DFT results

According to HSE06, H at an interstitial site in amorphous In-Si-Zn oxide (In:Si:Zn = 3:1:2 at. ratio) (remark: a learned potential made the glass; probably too shallow; leaves out levels buried in the valence band) has a site-to-site standard deviation of the filled Kohn-Sham H level, q = -1 of 0.34 eV.